Calculated properties

Formula	Case	Theory	Mean interatomic distance of the C-W bonds to the surface [angstrom]	Mean fragment charge (Bader) for the largest adsorbed piece of a molecule [e]	Change in the surface-normal dipole moment per cell compared with the uninhibited surface, positive if its positive end is on the vacuum side [e Å]
clean tungsten (110) surface	full inhibitor layer of 3-hexyne (bound by hexyne → C6H9* + ½ H2), 1.48 nm² supercell, coverage of 3.4 molecules/nm²	r²SCAN+rVV10	2.26	-1.44	1.17